First-principles data

Calculations on HfNbTi$_{2}$O$_{8}$ (C222) with DFT (PBEsol) (remark: doubtful: the average over energy may be far from the value at the Fermi level itself, and can even change the other way) yield an electronic DOS in a window of about ±0.4 eV centered on the Fermi energy of 0.348 states/eV per atom and a spin polarization near E$_{F}$ of 25.31 %.
With MS2, we obtain for Hf$_{3}$ZrO$_{8}$ (P$\bar{4}$m2) (+1.2% biaxial strain parallel to (001)) an effective mass of electrons of 0.93 mₑ.
Calculations on LiAuCl$_{2}$ (R$\bar{3}$m) with DFT (PBE) (remark: without LO-TO splitting) yield a highest phonon wavenumber at q = 0 (without LO–TO splitting) of 221 cm-1.
Calculations on CoPtNi2Si4 (Pm) with SevenNet-0 (machine-learned potential) yield a G$_{VRH}$ of 46.97 GPa, a polycrystalline Young's modulus (Hill) of 128.8 GPa, a polycrystalline Poisson's ratio ν (Hill average) of 0.371, a longitudinal wave velocity of the polycrystalline aggregate of 5.412 km/s, a shear sound speed (polycrystalline) of 2.451 km/s and a Debye temperature from elastic constants of 351.3 K.
Calculations on HfSnSi$_{2}$O$_{8}$ (I$\bar{4}$m2) (+3% equibiaxial strain in (110), other strain components zero) with DFT-LDA yield a theoretical minimum direct band gap of 1.609 eV.
With PET-OMAD-S (machine-learned potential), we obtain for Ti$_{3}$TaSi$_{2}$Ge$_{2}$ (Pmmm) (remark: without LO-TO splitting) a highest phonon wavenumber at q = 0 (without LO–TO splitting) of 377 cm-1.
Calculations on rock-salt BaTe (Fm-3m) (+3.6% uniaxial strain along [001]) with DFT (PBEsol) (remark: without LO-TO splitting) yield a highest phonon wavenumber at q = 0 (without LO–TO splitting) of 100 cm-1.
With DFT (PBEsol), we obtain for a sheet of MnGaAlS4 (+1.5% uniaxial strain in its plane, at right angles to a shortest lattice vector) an electronic DOS in a window of about ±0.2 eV centered on the Fermi energy of 0.249 states/eV per atom, a spin polarization near E$_{F}$ of 21.76 % and a max. atomic spin moment m$_{s}$ of 3.959 Bohr magnetons.
With PBE+U, we obtain for Sr$_{4}$MoCr$_{3}$O$_{12}$ (P4/mmm) a cell volume per atom of 12.2 Å^3/atom.
With DFT (PBE), we obtain for AuZn$_{3}$ (Pm$\bar{3}$m) a heat of formation of -0.12 eV/atom. As measured, AuZn3 (Pm-3n) has a formation enthalpy of -93.8 kJ/mol (298 K).
Calculations on gamma-CuCl (under uniaxial strain of +2% in the [001] direction) with PBE+D4 yield a theoretical band gap E$_{g}$ of 0.52 eV. Experiment gives unstrained CuCl (zincblende, F-43m) a band gap of 3.43 eV (direct, Gamma6-Gamma7).
Calculations on MnFeCo2 (Cmm2) with PET-OMat-S (machine-learned potential) yield a lowest q = 0 optical phonon frequency ν$_{opt}$ (minus sign if imaginary) of 27.91 cm-1.